{"formula": "ordered Na1.5Li0.5O", "sg": "Pn-3m", "xc": "PBE", "remark": "doubtful: it includes the strain energy of another functional's geometry", "energy of mixing from Na2O and Li2O in the Fm-3m structure [meV/atom]": 92.26}